F diffusion along the Σ11 (332)[1-10] symmetric tilt grain boundary in bcc W by DFT-PBEsol (remark: the same calculation in r2SCAN missed its lab check) => ΔE for moving the solute from its most stable bulk W site to the segregation site (negative = downhill) -2.88 eV